[PW6B95-D3(BJ)//ωB97X-D3(BJ)] reaction of SnCl4 with HI to form SnCl3I and HCl in the gas phase: reaction enthalpy at 298 K = -25.3 kJ/mol
[TASK] CrB-type scandium monosilicide (remark: not checked against measurements): Fermi surface area summed over both spins = 20.0 Å⁻², mean Fermi velocity = 5.35 ×10⁵ m/s, density of states at the Fermi level = 0.437 states/(eV atom)
[LDA] wurtzite AlN with Sc on 16.7% of the cation sites, with the dopants filling adjacent basal planes in turn, stress-free, Al40Sc8N48 cell: longitudinal sound speed along c at open circuit = 9.93 km/s
[B2GP-PLYP-D3(BJ)//ωB97X-D3(BJ)] dissociative (e,2e) reaction of gas-phase GeH(CF3) leading to atomic H and rearranged Ge(CF3)⁺ (remark: not checked against measurements): thermochemical threshold energy at 0 K = 10.08 eV
[HSE06 ΔSCF on r2SCAN+rVV10 geometries] zinc-blende ZnS(110), with one H2S for each top Zn, a third of them split into SH and H, Si atom (in C3H9Si; bonded to 3 C, and to S of the surface) of the adsorbed product of the step S-H* + SiMe3(NMe2) → S-SiMe3* + HNMe2, at a coverage of 0.82/nm² (remark: its lab check passed, but had no case like this; the surface is metastable, as it has a lower form; the product may have lower forms): core-level Si 2p3/2 binding energy (from the vacuum level of the adsorbate-free surface, calibrated to one measured line) = 105.94 eV
[HSE06] α-quartz silica, Mg at an interstitial site, at the lowest point of the migration energy curve (remark: not checked against measurements): lowest principal value of the elastic dipole (positive if it expands the crystal) (charge +2, Fermi level at the valence band top) = -3.7 eV, middle principal value of the elastic dipole (positive if it expands the crystal) (charge +2, Fermi level at the valence band top) = -1.3 eV, highest principal value of the elastic dipole (positive if it expands the crystal) (charge +2, Fermi level at the valence band top) = 3.6 eV
[r2SCAN] an O vacancy in amorphous In-Zn oxide (In:Zn = 2:1), 168-atom sample no. 2 (remark: a learned potential made the glass; not checked against measurements): mean energy over all O sites, relative to the most stable form found (charge +2, each only locally relaxed) = 1.38 eV, standard deviation of the energy over all O sites (charge +2, each only locally relaxed) = 0.69 eV
[transition-state theory on r2SCAN-D4//PBE0-D3(BJ) with Lindemann falloff] gas-phase reaction Al(C2H5)2(EtCp) → Al(cyclo[C(CH2CH2)CHCHCHCH])(C2H5) + C2H6 (remark: the same calculation in ωB97M-V missed its lab check on main-group rates): log10 of the rate constant in s⁻¹ (300 °C, in 100 Pa of N2) = -4.4
[PBEsol + Landauer transport] Ta at the Σ3 (111) symmetric tilt boundary about [1-10] in bcc Mo, substitutional at Mo site, 1.45 solute atoms/nm² (remark: the same calculation in r2SCAN missed its lab check on pure metals' clean boundaries; the solute hardly binds there; the solute's site lies off the boundary plane; may not be converged): specific resistance added to the clean boundary's = 0.008 fΩ m², specific resistance = 0.781 fΩ m², mean electron reflection probability = 49.4 %, Landauer conductance per area = 0.6334 ×10¹⁵ S/m²
[r2SCAN] amorphous oxide with a metal composition of In:Ga:Zn = 1:3:6, O atom (bonded to 3 Ga; 3.51 Å from the defect) at interstitial H (charge -1; as a hydroxyl; nearest metals Zn at 2.4 Å, Zn at 2.5 Å, Zn at 2.6 Å, Ga at 2.6 Å and Zn at 3.0 Å) (remark: not checked against measurements; a learned potential made the glass; metals trap two of the electrons, and in HSE06 such forms are almost never as stable as charge +1; includes a lasting rearrangement of the glass; without the cell's charged background, about 0.2 eV higher per unit of positive charge; with the core hole its sign may differ): initial-state O 1s binding-energy shift (relative to its element's mean in the defect-free film) = 0.68 eV, initial-state O 1s binding-energy shift (relative to the same atom without the defect) = 0.08 eV
[detailed balance with unit sticking on rev-vdW-DF2] CH3CCH on Si-terminated NbSi2(10-12) (remark: this method missed its lab check on binding energies): log10 of the desorption rate constant in s⁻¹ (200 °C) = -8.7, log10 of the desorption rate constant in s⁻¹ (300 °C) = -4.1, log10 of the desorption rate constant in s⁻¹ (400 °C) = -0.9
[LAK on r2SCAN geometries] amorphous oxide with a metal composition of In:Ga:Zn = 2:1:2, H atom (neighbours Ga at 1.67 Å (which has 3 O), Zn at 1.75 Å (3 O); nearest O at 2.64 and 2.67 Å) at an O vacancy holding one H (charge -1; as H on metal; the missing O was bonded to 2 Ga and 1 Zn; nearest metals Zn at 1.7 Å, Ga at 1.8 Å, Ga at 2.6 Å, Zn at 2.9 Å and In at 3.2 Å) (remark: such values missed their lab check, which had only other elements; a learned potential made the glass; it may ionize in a larger cell; metals trap two of the electrons, and in HSE06 such forms are almost never as stable as charge +1; includes a lasting rearrangement of the glass): quadrupole coupling C_Q of ²H = 0.073 MHz, field-gradient asymmetry η = 0.18
[HSE06 on r2SCAN+rVV10 geometries] perovskite (SrTiO3)_4 containing 1 Ti-site Y and 1 O-site F, space group P1, fully optimized lattice, most stable atomic arrangement found (remark: not checked against measurements): computed band gap = 3.82 eV
[r2SCAN] amorphous In-Zn oxide (In:Zn = 1:5), Zn atom (bonded to 4 O; 3.92 Å from the defect) at an O vacancy holding two H (charge +2; as one H on metal and a hydroxyl; the missing O was bonded to 3 In; nearest metals In at 2.1 Å, In at 2.2 Å, In at 2.9 Å, Zn at 3.5 Å and In at 3.6 Å) (remark: not checked against measurements; a learned potential made the glass; without the cell's charged background, about 0.2 eV higher per unit of positive charge; with the core hole its sign may differ): initial-state Zn 1s binding-energy shift (relative to its element's mean in the defect-free film) = 0.82 eV, initial-state Zn 1s binding-energy shift (relative to the same atom without the defect) = 0.24 eV
[r2SCAN+rVV10] wurtzite ZnO with Li on 25% of the cation sites and B on 25% of the cation sites, stress-free, one quasi-random Zn24Li12B12O48 cell (remark: not checked against measurements): static permittivity perpendicular to c (at fixed strain) = 8.26, static permittivity along c (at fixed strain) = 11.02
[transition-state theory on rev-vdW-DF2//r2SCAN+rVV10 (no better than guessing on published processes)] bare W(110) versus amorphous Si3N4 with 4.3 NH2 and 4.3 NH per nm², initial uptake of bis(cyclopentadienyl)dimethylhafnium with no inhibitor, precursor at 10 Pa (remark: this method missed its lab check on sticking probabilities; first steps on ideal surfaces, not a film's selectivity; one patch of a glass that a learned potential made; the slab has a lower form; this approach missed its lab check on selectivity; uptake on W(110) may be too high): log10 of the uptake rate on W(110) over that on Si3N4 (150 °C) = 9.5, log10 of the uptake rate on W(110) over that on Si3N4 (250 °C) = 9.0, log10 of the uptake rate on W(110) over that on Si3N4 (350 °C) = 8.7
[harmonic transition-state theory on rev-vdW-DF2] *COOH → *CO2 + *H on the Al/Rh-terminated RhAl(110) facet (remark: this method missed its lab check on barriers): log10 of the forward rate constant in s⁻¹ (200 °C) = 3.6, log10 of the forward rate constant in s⁻¹ (300 °C) = 5.3, log10 of the forward rate constant in s⁻¹ (400 °C) = 6.5, log10 of the backward rate constant in s⁻¹ (300 °C, per site at unit coverages) = 3.4
[HSE06] wurtzite aluminum nitride, substitutional B impurity at the Al site adjacent to a N interstitial, most favourable atomic arrangement for each defect charge (remark: the spin is unsure; not checked against measurements): lowest principal value of the elastic dipole (positive if it expands the crystal) (charge +1, Fermi level at the valence band top) = -6.7 eV, middle principal value of the elastic dipole (positive if it expands the crystal) (charge +1, Fermi level at the valence band top) = 2.4 eV, highest principal value of the elastic dipole (positive if it expands the crystal) (charge +1, Fermi level at the valence band top) = 8.4 eV
[transition-state theory on rev-vdW-DF2//r2SCAN+rVV10] Ru (0001), bare, reaction Ru(tmm)(CO)3 → Ru(tmm)(CO)2* + CO* (Ru(tmm)(CO)3 = tricarbonyl(trimethylenemethane)ruthenium) at a full inhibitor layer of trimethoxy(propyl)silane (bound by Si(nPr)(OMe)3 → SiC6H15O3* + ½ H2; 1.9 per nm²), cell footprint 1.57 nm², gas pressure set to 10 Pa (remark: not checked against measurements; from a constrained structure, not a true saddle; the inhibitors move aside, over an unknown barrier; the top may be a constrained point on the way into the layer; with estimated vibrations): log10 of the net rate per site in s⁻¹, ignoring competing reactions (150 °C) = -12.7, log10 of the net rate per site in s⁻¹, ignoring competing reactions (250 °C) = -10.6, log10 of the net rate per site in s⁻¹, ignoring competing reactions (350 °C) = -9.1
[r2SCAN+rVV10] polar orthorhombic ZrO2 (space group 29) with cation-site Sr at 3.12% and compensating O vacancies on 1.56% of the O sublattice, εxx = εyy = +3% referred to the polar phase's (001) plane, this phase's own lowest-energy orientation, one SQS realization, Zr31SrO63 (remark: not checked against measurements): computed band gap (counting any defect levels) = 4.00 eV
[r2SCAN] rhombohedral ZnInGaO4 (indium gallium zinc oxide) (space group R3m), substitutional Al impurity at the In site (remark: this charge state isn't settled): distance from the Al atom to its nearest neighbour, O (charge 0) = 1.97 Å, displacement of the Al atom from the lattice site (charge 0) = 0.02 Å
[DD-RSH-CAM] c-silicon, Cd on a lattice site: transition level above valence band (+1/0) = 0.24 eV, transition level below conduction band (+1/0) = 0.84 eV, transition level above valence band (0/-1) = 0.56 eV, transition level below conduction band (0/-1) = 0.53 eV; vs expt.: Si (Fd-3m): defect level above the valence band 0.55 eV (for Cd, acceptor), defect level below the conduction band 0.45 eV (for Cd, acceptor)
[HSE06 on r2SCAN geometries] amorphous In-Ga oxide (In:Ga = 2:1), In atom (neighbours O at 2.08, 2.17, 2.20 and 2.21 Å; nearest metal In at 3.11 Å; 1.81 Å from the defect) with the most spin in its sphere at an O vacancy (charge +1; the missing O was bonded to 2 In and 2 Ga; nearest metals In at 1.8 Å, Ga at 2.0 Å, In at 2.3 Å, Ga at 2.8 Å and Ga at 3.4 Å) (remark: not checked against measurements; a learned potential made the glass; it may ionize in a larger cell; this method's Ga and In couplings were 30 to 70% too small in two measured radicals; the isotropic part lacks core polarization; this form is never the stable one in HSE06): isotropic ¹¹⁵In hyperfine coupling = 3104 MHz, principal ¹¹⁵In hyperfine value (smallest in size) = 3031 MHz, principal ¹¹⁵In hyperfine value (middle in size) = 3032 MHz, principal ¹¹⁵In hyperfine value (largest in size) = 3249 MHz
[HSE06-D3(BJ) on r2SCAN+rVV10 geometries] one Si atom on free-standing graphene with a six-atom hole (one ring) whose 6 rim atoms are replaced by N (remark: barely checked against measurements): binding energy (at its deepest site, against the free atom, positive if bound) = 5.01 eV